Hf6NiPd2 (I4/mcm)
functional: DFT-PBE
cell volume per atom: 19.2 A^3/atom